We ran DFT-r2SCAN on La6Zn5 intermetallic (Immm, no. 71) and found that its resistivity times mean free path along worst axis is 21.0 ×10⁻¹⁶ Ω m².